First-principles data

SrMg2As2 (space group P-3m1, No. 164), Mn-on-Mg substitution, in the growth limit that most favours this defect; r²SCAN+rVV10 with HSE06 band edges (remark: further charges may be stable); formation energy E_f of the defect with charge +2 for a Fermi level at the top of the valence band 0.74 eV; formation energy E_f of the defect with charge +1 for a Fermi level at the top of the valence band 0.27 eV; formation energy E_f of the defect with charge 0 for a Fermi level at the top of the valence band 0.19 eV
MgHgO2 (space group R-3m), Cl on O's site, in equilibrium with the phases into which the crystal would decompose; r²SCAN with HSE06 band edges (remark: further charges may be stable); formation energy E_f of the defect with charge +1 for a Fermi level at the top of the valence band 0.55 eV
Dy2OS2 (space group P21/c, No. 14), S-on-O antisite, in the growth limit that most favours this defect; r²SCAN with HSE06 band edges; formation energy E_f of the defect with charge +2 for a Fermi level at the top of the valence band 0.33 eV
Y2MoO3(SeO3)3 (space group P-1), interstitial Y, in the growth that favours it most; r²SCAN with HSE06 band edges; formation energy E_f of the defect with charge +2 for a Fermi level at the top of the valence band 0.54 eV
Ca2ZnN2 (space group I4/mmm), Zn on N's site, in the growth that favours it most; r²SCAN with HSE06 band edges (remark: further charges may be stable); formation energy E_f of the defect with charge +3 for a Fermi level at the top of the valence band 0.76 eV; formation energy E_f of the defect with charge +2 for a Fermi level at the top of the valence band 1.42 eV
Ba2Ti4O9F2 (space group C2/m, No. 12), O self-interstitial, in the growth limit that most favours this defect; r²SCAN with HSE06 band edges (remark: further charges may be stable); formation energy E_f of the defect with charge +3 for a Fermi level at the top of the valence band -0.80 eV; formation energy E_f of the defect with charge +2 for a Fermi level at the top of the valence band 0.16 eV
Ba3HfF10 (space group Cmcm, No. 63), Ta-on-Hf substitution, in the growth limit that most favours this defect; r²SCAN with HSE06 band edges; formation energy E_f of the defect with charge +1 for a Fermi level at the top of the valence band -6.06 eV; formation energy E_f of the defect with charge 0 for a Fermi level at the top of the valence band 0.04 eV; formation energy E_f of the defect with charge -1 for a Fermi level at the top of the valence band 8.50 eV
Ca5ZnO6 (space group C2/m, No. 12), O self-interstitial, in the growth limit that most favours this defect; r²SCAN with HSE06 band edges; formation energy E_f of the defect with charge +1 for a Fermi level at the top of the valence band 0.74 eV
SrCaNF (space group R3m, No. 160), Ca vacancy defect, in the growth limit that most favours this defect; r²SCAN with HSE06 band edges; formation energy E_f of the defect with charge +3 for a Fermi level at the top of the valence band 0.59 eV
Ga3AlO6 (space group R-3, No. 148), Ho-on-Ga substitution, 6c site (0, 0, 0.18), most favorable growth conditions for this defect; r²SCAN with HSE06 band edges; formation energy E_f of the defect with charge +2 for a Fermi level at the top of the valence band 1.05 eV
Ga2Al2As2O9 (space group Pbam, No. 55), vanadium-on-As substitution, in the growth limit that most favours this defect; r²SCAN with HSE06 band edges; formation energy E_f of the defect with charge +2 for a Fermi level at the top of the valence band -0.64 eV; formation energy E_f of the defect with charge +1 for a Fermi level at the top of the valence band 0.12 eV; formation energy E_f of the defect with charge -2 for a Fermi level at the top of the valence band 9.72 eV
SrY2O4 (space group Pnma), N on O's site, site 4c at 0.29 0.25 0.82, in the growth that favours it most; r²SCAN with HSE06 band edges (remark: further charges may be stable); formation energy E_f of the defect with charge +1 for a Fermi level at the top of the valence band 1.05 eV
coesite (SiO2), interstitial Cu atom, in the growth limit that most favours this defect; r²SCAN with HSE06 band edges (remark: further charges may be stable); formation energy E_f of the defect with charge +3 for a Fermi level at the top of the valence band -1.38 eV
Si2ON2 (space group Cmc21, No. 36), H-on-O substitution, in the growth limit that most favours this defect; r²SCAN with HSE06 band edges (remark: further charges may be stable); formation energy E_f of the defect with charge +1 for a Fermi level at the top of the valence band -0.83 eV
double perovskite La2MgTiO6, Mn-on-Mg substitution, in the growth limit that most favours this defect; r²SCAN with HSE06 band edges (remark: further charges may be stable); formation energy E_f of the defect with charge 0 for a Fermi level at the top of the valence band 0.07 eV
Sr2O(CN2) (space group R-3m), N on O's site, in the growth that favours it most; r²SCAN with HSE06 band edges; formation energy E_f of the defect with charge 0 for a Fermi level at the top of the valence band 0.95 eV